First-principles data

ordered SnS1.5Se0.5 [Cm], pressurized to 6 GPa
functional: r²SCAN+D3(BJ)
remark: doubtful
CBM effective mass: 0.28 m0

ordered AlAs0.875Sb0.125 [Pm], +2.4% strain along [010], no Poisson relaxation
functional: DFT (LDA)
CBM effective mass: 0.13 m0

ordered PbS0.5Se0.5 [P3m1]
functional: DFT (PBEsol)
CBM effective mass: 0.29 m0

TaPb2ScO6 [Amm2]
functional: DFT (PBE)
CBM effective mass: 0.36 m0

Mg4AsI5 [P-62m]
functional: DFT (PBEsol)
CBM effective mass: 0.21 m0

Ga2AlAs3 [P3m1], -2.25% biaxial strain in the (0001) plane
functional: DFT (PBEsol)
CBM effective mass: 0.06 m0

ZnScInO4 [R3m], -1% [11-20] uniaxial strain
functional: DFT (LDA)
CBM effective mass: 0.27 m0

Ga3PAsSb [Imm2]
functional: DFT (r2SCAN)
CBM effective mass: 0.07 m0

ordered ZrGe0.5Si0.5O4 [I-4], (100) plane strained biaxially by -1%
functional: DFT (PBE)
remark: doubtful
CBM effective mass: 1.60 m0

WLaSrTlO6 [F-43m], cell parameters taken from KSrLaWO6
functional: revPBE
CBM effective mass: 0.66 m0

perovskite ZrBaS3, +3% (010) biaxial strain, out-of-plane dimension fixed
functional: DFT (PBE)
CBM effective mass: 0.31 m0

GaB2P3 [I-4m2]
functional: DFT (PBEsol)
CBM effective mass: 0.33 m0

Pb2BiTaO6 [Amm2]
functional: r²SCAN+rVV10
CBM effective mass: 0.57 m0

Sc2GeSb2S7 [P-3m1]
functional: DFT (LDA)
remark: doubtful
CBM effective mass: 0.45 m0

sulvanite NbCu3S4, +2% [001] uniaxial strain
functional: DFT (PBEsol)
CBM effective mass: 1.17 m0

ordered GeS0.5Se0.5 [Pmn2_1], (010) plane strained biaxially by -1.2%
functional: rev-vdW-DF2
CBM effective mass: 0.29 m0

ordered W0.5Mo0.5O2 [Cm], pressurized to 1 GPa
functional: rev-vdW-DF2
remark: doubtful
CBM effective mass: 0.64 m0

KScHf2O6 [Amm2], at 10 GPa
functional: DFT (PBE)
remark: doubtful
CBM effective mass: 2.21 m0

GeS, nanosheet, cell parameters taken from GeSe
functional: DFT (LDA)
CBM effective mass: 0.28 m0

ScOBiS2 [P4/nmm]
functional: PBE+D3(BJ)
remark: doubtful: the k-points may have missed a band edge, or a crossing of bands
CBM effective mass: 0.22 m0

AlScLu2O6 [I4/m]
functional: DFT (PBEsol)
CBM effective mass: 0.92 m0

ZrHfLaRbO6 [Cm]
functional: DFT (PBE)
remark: doubtful
CBM effective mass: 0.79 m0

GeSSe [Pc]
functional: DFT (PBEsol)
CBM effective mass: 0.63 m0

HfZrSe4, sheet, +2% biaxial strain in its plane
functional: DFT (PBE)
remark: doubtful
CBM effective mass: 0.34 m0